DFT results

Q: What does LDA give for Cd₂HgSTe₂ in Imm2 (-1.6% uniaxial strain along [001]) (remark: doubtful: the gap is so narrow that the bands may be crossed or inverted)?
A: The calculated lowest direct bandgap is 0.065 eV.

Q: What does GGA-PBEsol give for MnFeNi2 in Pmmm (remark: not the ground state)?
A: The density of states within about 0.2 eV of the Fermi energy is 1.258 states/eV per atom, the mean Fermi velocity ⟨vF⟩ is 2.236 10⁵ m/s, the spin polarization near the Fermi level is 39.14 % and the highest spin magnetic moment among all atomic sites is 2.280 μ_B.